1. hexagonal GaBP$_2$ (space group P-6m2): rVV10 (remark: without LO-TO splitting) highest-frequency Γ mode without LO–TO splitting 587 cm^-1
2. rhombohedral PbBaBr$_6$ (space group R-3m): DFT-HSE06 calculated bandgap 0.0 eV
3. monoclinic Zn$_2$CdO$_3$ (space group Cm), +1.5% uniaxial strain along [100]: DFT-PBE maximum distance from O to its first-shell neighbors 2.232 Å, average lateral strain -0.561 %
4. Na4SrCS (space group P-6m2): SevenNet-l3i5 (machine-learned potential) lowest optical phonon frequency at Γ (imaginary shown as negative) 49.85 cm^-1
5. Mo2S2SeTe (space group P3m1): DFT-HSE06 calculated bandgap 0.7 eV
6. YNbSe2Te2 (space group P-6m2): rev-vdW-DF2 average volume per atom 27 Å^3/atom
7. orthorhombic Au$_2$Cs$_2$I$_3$Cl$_3$ (space group Fmm2): DFT-PBE hole effective mass (harmonic mean over directions) 0.194 m₀
8. Co3Ni3Cd2C2 (space group Pmmm): DFT-r2SCAN calculated bandgap 0.0 eV
9. cubic tin selenide (SnSe) (space group Fm-3m), on the lattice of GeSe: DFT-r2SCAN nearest-neighbor distance averaged over all atoms 2.809 Å, average Sn-site bond length (6 nearest neighbors) 2.809 Å
10. monoclinic Cu$_6$SeS$_5$ (space group Cm): rSCAN average volume per atom 17 Å^3/atom
11. SnSi4C5 (space group I-4m2), -1.5% biaxial strain in the (100) plane: GFN1-xTB (tight binding) average volume per atom 11 Å^3/atom
12. SnSiO4 (space group F-43m): DFT (LDA) (remark: doubtful) hole effective mass (harmonic mean over directions) 2.114 m₀
13. monoclinic Pb$_2$SeTe (space group Pm), -1.5% biaxial strain in the (010) plane: DFT-r2SCAN hole effective mass (harmonic mean over directions) 0.122 m₀, average in-plane stress (tensile positive) -1.226 GPa
14. trigonal InCu$_2$AlO$_4$ (space group P-3m1): r2SCAN+D3(BJ) ΔE$_f$ -1.7 eV/atom
15. monoclinic NbRuSr$_2$O$_6$ (space group C2/m), +2% uniaxial strain along [010]: DFT-r2SCAN mean density of states in a window of roughly ±0.2 eV centred on E$_F$ 0.294 states/eV per atom, spin polarization ratio near the Fermi energy -99.86 %, maximum local spin moment 0.822 Bohr magnetons
16. LiCa2Ga (space group Fm-3m): PBE+D3(BJ) average volume per atom 25 Å^3/atom
17. rhombohedral SnCdZn$_3$SiO$_8$ (space group R3m): DFT-PBEsol density ρ 6.188 g/cm^3, nearest-neighbor distance averaged over all atoms 1.893 Å, lattice constant a 6.069 Å, c-axis lattice parameter 14.72 Å, average Zn-site bond length (6 nearest neighbors) 2.137 Å
18. trigonal AlW$_2$Ti$_2$C$_3$ (space group P3m1), +0.5% biaxial strain in the (0001) plane: DFT-r2SCAN strain along the (0001) plane normal -0.330 %
19. trigonal Al$_2$Ga$_6$TeSe$_7$ (space group P3m1), at 8 GPa: PBE+D3(BJ) (remark: doubtful: the gap is so narrow that the bands may be crossed or inverted) calculated minimum vertical band gap 0.944 eV
20. monoclinic AlGaInN$_3$ (space group Cc), +1.2% biaxial strain in the (100) plane: HSE06@PBE calculated bandgap 2.7 eV
21. orthorhombic gold(III) oxide (Au$_2$O$_3$) (space group Fdd2): HSE06@PBE calculated minimum vertical band gap 2.804 eV
22. orthorhombic PbBaSi$_2$O$_6$ (space group Amm2): DFT-PBEsol ΔE$_f$ -2.5 eV/atom
23. tetragonal NbTiO$_4$ (space group I-4m2): DFT-PBEsol mean density of states in a window of roughly ±0.2 eV centred on E$_F$ 0.583 states/eV per atom, spin polarization ratio near the Fermi energy 51.33 %, maximum local spin moment 0.290 Bohr magnetons
24. MgAl2CGe (space group P3m1), at 6 GPa: DFT-r2SCAN volume change -5.820 %